N on O's site next to Ti on Zr's site in monoclinic ZrO2 (P21/c) (charge +2, spin 1/2, on the O site with 3 Zr at a mean 2.09 Å, about C1 symmetry, nucleus: Zr with 7 O at 2.02 to 2.29 Å, 3.07 Å from the atom with the most spin) was studied in PBEsol on HSE06 geometries (remark: not checked against measurements; the sign means little, as η is near 1), where its quadrupole interaction constant eQV_zz/h for zirconium-91 equals 28.2 MHz.